Calculated properties

* K2Na3P3O10 (space group C2/c): DFT (r2SCAN) wavenumber ν̃ of the most intense IR line 878 1/cm, integrated IR intensity (strongest peak) 1533 km/mol, total infrared intensity 7999 km/mol, highest infrared-active longitudinal optical mode frequency 1240 1/cm
* fischesserite (Ag3AuSe2): DFT (r2SCAN) wavenumber ν̃ of the most intense IR line 104 1/cm, integrated IR intensity (strongest peak) 443 km/mol, total infrared intensity 683 km/mol, highest infrared-active longitudinal optical mode frequency 214 1/cm
* BaSrTe2 (space group R-3m): r2SCAN+rVV10 and r2SCAN wavenumber ν̃ of the most intense IR line 112 1/cm, integrated IR intensity (strongest peak) 374 km/mol, total infrared intensity 598 km/mol, highest infrared-active longitudinal optical mode frequency 157 1/cm
* ThNBr (thorium nitride bromide) (space group P4/nmm): r2SCAN+rVV10 and r2SCAN wavenumber ν̃ of the most intense IR line 366 1/cm, integrated IR intensity (strongest peak) 2894 km/mol, total infrared intensity 3599 km/mol, highest infrared-active longitudinal optical mode frequency 630 1/cm
* Ba4SnS5 (space group I4): r2SCAN+rVV10 and r2SCAN wavenumber ν̃ of the most intense IR line 117 1/cm, integrated IR intensity (strongest peak) 1247 km/mol, total infrared intensity 4245 km/mol, highest infrared-active longitudinal optical mode frequency 285 1/cm
* CaInMo2O8 (space group I-4): r2SCAN+U and HSE06 wavenumber ν̃ of the most intense IR line 683 1/cm, integrated IR intensity (strongest peak) 3678 km/mol, total infrared intensity 11400 km/mol, highest infrared-active longitudinal optical mode frequency 864 1/cm
* BiNiF5 (space group C2/c): r2SCAN+U and HSE06 wavenumber ν̃ of the most intense IR line 412 1/cm, integrated IR intensity (strongest peak) 895 km/mol, total infrared intensity 2444 km/mol, highest infrared-active longitudinal optical mode frequency 582 1/cm
* La3Si6N11 (space group P4bm): DFT (r2SCAN) wavenumber ν̃ of the most intense IR line 828 1/cm, integrated IR intensity (strongest peak) 4738 km/mol, total infrared intensity 27216 km/mol, highest infrared-active longitudinal optical mode frequency 1163 1/cm
* Ca2GaTaO6 (space group P21/c): DFT (r2SCAN) wavenumber ν̃ of the most intense IR line 229 1/cm, integrated IR intensity (strongest peak) 1300 km/mol, total infrared intensity 10377 km/mol, highest infrared-active longitudinal optical mode frequency 756 1/cm
* monoclinic GeAs (space group C2/m): r2SCAN+rVV10 and r2SCAN wavenumber ν̃ of the most intense IR line 256 1/cm, integrated IR intensity (strongest peak) 48.6 km/mol, total infrared intensity 114 km/mol, highest infrared-active longitudinal optical mode frequency 302 1/cm
* NaErO2 (space group R-3m): DFT (r2SCAN) wavenumber ν̃ of the most intense IR line 269 1/cm, integrated IR intensity (strongest peak) 1839 km/mol, total infrared intensity 2348 km/mol, highest infrared-active longitudinal optical mode frequency 563 1/cm
* Th(SO4)(OH)2 (space group Pnma): DFT (r2SCAN) wavenumber ν̃ of the most intense IR line 1087 1/cm, integrated IR intensity (strongest peak) 1310 km/mol, total infrared intensity 7902 km/mol, highest infrared-active longitudinal optical mode frequency 3737 1/cm
* Al2CO (aluminum monoxycarbide) (space group R-3m): DFT (r2SCAN) wavenumber ν̃ of the most intense IR line 717 1/cm, integrated IR intensity (strongest peak) 2599 km/mol, total infrared intensity 5227 km/mol, highest infrared-active longitudinal optical mode frequency 931 1/cm
* 4H-silicon carbide (space group P63mc): DFT (r2SCAN) wavenumber ν̃ of the most intense IR line 801 1/cm, integrated IR intensity (strongest peak) 1687 km/mol, total infrared intensity 2592 km/mol, highest infrared-active longitudinal optical mode frequency 978 1/cm; vs expt.: SiC (β, F-43m): zone-centre LO phonon 970 cm⁻¹
* CaMg2Bi2 (space group P-3m1): r2SCAN+rVV10 and r2SCAN wavenumber ν̃ of the most intense IR line 205 1/cm, integrated IR intensity (strongest peak) 654 km/mol, total infrared intensity 1441 km/mol, highest infrared-active longitudinal optical mode frequency 248 1/cm
* Ba2Ni(OH)6 (space group P21/c): r2SCAN+U and HSE06 wavenumber ν̃ of the most intense IR line 646 1/cm, integrated IR intensity (strongest peak) 461 km/mol, total infrared intensity 5843 km/mol, highest infrared-active longitudinal optical mode frequency 3738 1/cm
* KSmP2S6 (space group P21): DFT (r2SCAN) wavenumber ν̃ of the most intense IR line 657 1/cm, integrated IR intensity (strongest peak) 442 km/mol, total infrared intensity 2790 km/mol, highest infrared-active longitudinal optical mode frequency 674 1/cm
* YBiNi2O6 (space group R3): r2SCAN+U and HSE06 wavenumber ν̃ of the most intense IR line 428 1/cm, integrated IR intensity (strongest peak) 1479 km/mol, total infrared intensity 6329 km/mol, highest infrared-active longitudinal optical mode frequency 615 1/cm
* MnTa2S6 (space group P-1): r2SCAN+U+rVV10 and HSE06 wavenumber ν̃ of the most intense IR line 130 1/cm, integrated IR intensity (strongest peak) 1699 km/mol, total infrared intensity 5142 km/mol, highest infrared-active longitudinal optical mode frequency 428 1/cm
* Ca(VO)2(PO4)2 (space group Fdd2): r2SCAN+U and HSE06 wavenumber ν̃ of the most intense IR line 792 1/cm, integrated IR intensity (strongest peak) 2430 km/mol, total infrared intensity 15615 km/mol, highest infrared-active longitudinal optical mode frequency 1159 1/cm
* Cu2ZnSiTe2Se2 (space group Fmm2): DFT (r2SCAN) wavenumber ν̃ of the most intense IR line 342 1/cm, integrated IR intensity (strongest peak) 353 km/mol, total infrared intensity 1335 km/mol, highest infrared-active longitudinal optical mode frequency 381 1/cm
* vaterite-type erbium orthoborate (space group C2/c): DFT (r2SCAN) wavenumber ν̃ of the most intense IR line 1019 1/cm, integrated IR intensity (strongest peak) 1209 km/mol, total infrared intensity 4482 km/mol, highest infrared-active longitudinal optical mode frequency 1212 1/cm
* K3Au3Sb2 (space group R-3m): r2SCAN+rVV10 and r2SCAN wavenumber ν̃ of the most intense IR line 152 1/cm, integrated IR intensity (strongest peak) 269 km/mol, total infrared intensity 655 km/mol, highest infrared-active longitudinal optical mode frequency 198 1/cm
* Cu2MgIn2S5 (space group Cm): DFT (r2SCAN) wavenumber ν̃ of the most intense IR line 311 1/cm, integrated IR intensity (strongest peak) 343 km/mol, total infrared intensity 2676 km/mol, highest infrared-active longitudinal optical mode frequency 397 1/cm